DFT results

Task: estimate the HSE06 result for W on Hf's site next to a vacancy of Hf in monoclinic HfO2 (space group P21/c) (net spin 0 μB at charge 0 and 1 μB at charge -1) (remark: one charge is never the lowest (negative U); the carrier changes its orbital on the way; one vibration describes it poorly; the host also self-traps holes; such barriers missed their lab check, and real ones can be far lower).
Answer: height of the crossing point above the initial-state minimum in the configuration coordinate diagram, hole capture at q = -1 0.57 eV

Task: estimate the r2SCAN result for rhodium at the silicon position in 3C-silicon carbide (space group No. 216) (N↑ − N↓ equivalent to 1 μB at q = 0 and 2 μB at q = -1) (remark: the carrier changes its orbital on the way; one charge would lose its carrier to a band; such barriers missed their lab check, and real ones can be far lower).
Answer: classical electron trapping barrier from configuration-coordinate potential energy curves, defect charge 0 before capture 0.12 eV and E_b (Marcus), electron capture, q = 0 0.12 eV

Q: What does HSE06 give for silver at the aluminum position in sapphire (alumina) (N↑ − N↓ equivalent to 2 μB at q = 0 and 1 μB at q = -1) (remark: the carrier changes its orbital on the way; such barriers missed their lab check, and real ones can be far lower)?
A: The height of the crossing point above the initial-state minimum in the configuration coordinate diagram, hole capture at q = -1 is 0.86 eV and the nonradiative hole capture barrier in the Marcus approximation, charge state -1 before capture is 0.65 eV.